Calculated properties

Mo deposition on an Mo(110) substrate by thermal ALD with sequential exposures to MoO2F2 and then (CH3)2NNH2, doses: 10 Pa for 2 s then 100 Pa for 10 s, with 5 s purges / a mean-field microkinetic model on optB88-vdW//rev-vdW-DF2 (worse than guessing on published processes) (remark: this model missed its lab check; saturation is unsure, as dense layers rebuild the surface; no growth of Mo, with solid MoO2 favoured; that may be false, as this functional puts deposition too far uphill) / net Mo growth per cycle (300 °C): 0.00 atoms/nm² / net Mo growth per cycle (400 °C): 0.00 atoms/nm²